Calculated properties

r2SCAN+rVV10 run on orthorhombic Ba5Sb4 (201) on a cubic ErNiSb (110) substrate finished: work of separation per unit area = 1.51 J m⁻², minimum atom–atom distance between film and substrate = 2.52 angstrom, dipole potential step across the interface = -1.06 eV